Simulation summary

Formula, System, Theory, Remark, "Solute binding energy relative to a substitutional site in bulk NiAl, negative if bound [eV]"
P substituting for Al at the Σ3 (112)[1-10] symmetric tilt grain boundary in CsCl-type NiAl, "substituting for Al 1.3 Å from the boundary plane, one solute atom per 0.80 nm²", r²SCAN, not checked against measurements, -0.39